Calculations on Ag2Ir2Ni5Pt7 in I-42m, no. 121 with HSE03 yield a calculated band gap of 0.00 eV. With HSEsol, we obtain for the (1 0 0) facet of AlGa3La in I4mm, no. 107 (6.7 Å thin film) a work function of 4.08 eV. Calculations on Zn substituting for Nb in fergusonite LaNbO4 in C2/c (1 in 4) with PBEsol yield a net spin moment of the cell of 3 μB and a largest spin moment on one atom of 0.620 μB. With r2SCAN, we obtain for a Pb atom occupying an In lattice site in InLa4Te3 in I4/mmm, no. 139 (1 out of 4) a density of states within about 0.4 eV of the Fermi level of 0.464 states/eV per atom. Calculations on the (1 0 0) facet of CdHgOSe in Pca21, no. 29 (16.7 Å thin film) with GAM yield an electron affinity of 4.98 eV. Calculations on the (11-20) facet of Ba2BiI in R-3m, no. 166 (12.6 Å thin film) with WC (remark: doubtful: it includes the strain energy of another functional's geometry) yield a surface energy of 0.47 J/m2. With r2SCANh, we obtain for a Mo atom occupying a vanadium lattice site in trirutile O6Ta2V (1 out of 4) (remark: not the ground state) a calculated widest gap near the Fermi level of 0.803 eV, a calculated gap between filled and empty levels of 0.803 eV, a net spin moment of the cell of 11 μB and a largest spin moment on one atom of 2.310 μB. With PBEsol+DMFT, we obtain for Y5MoWS12 in C2 a largest lasting moment of a d shell in the paramagnet of 0.807 μB, a largest instantaneous moment of a d shell of 1.817 μB and a mass enhancement of the quasiparticles of 1.560.